Calculated properties

Task: estimate the ωB97M-V//ωB97X-D3(BJ) result for the gas-phase dissociation Pd(OH)(dmap)⁻ → Pd(OH) + dmap⁻ (dmap: 1-dimethylamino-2-propoxo) (remark: not checked against measurements).
Answer: energy change on dissociation at 0 K 2.73 eV

Q: What does ωB97M-V//ωB97X-D3(BJ) give for the gas-phase dissociation IrCp(NCMe)⁻ → IrCp⁻ + MeCN (NCMe: acetonitrile) (remark: not checked against measurements; the ion may have a lower form)?
A: The energy change on dissociation at 0 K is 2.44 eV.

Q: What does ωB97M-V//ωB97X-D3(BJ) give for the gas-phase dissociation Ti(vinyl)(NMe2)3⁺ (rearranged) → Ti(NMe2)3⁺ + C2H3 (remark: not checked against measurements)?
A: The energy change on dissociation at 0 K is 1.77 eV.

Task: estimate the ωB97M-V//ωB97X-D3(BJ) result for the gas-phase dissociation TaCl2(OH)⁻ (rearranged) → TaCl(OH)⁻ + Cl (remark: not checked against measurements; a ground state's spin is unsure).
Answer: energy change on dissociation at 0 K 4.71 eV

Task: estimate the ωB97M-V//ωB97X-D3(BJ) result for the gas-phase dissociation Hf(NHMe)(NMe2)3⁻ → Hf(NMe2)3 + NHMe⁻ (remark: not checked against measurements; the ion is at best metastable).
Answer: energy change on dissociation at 0 K 3.24 eV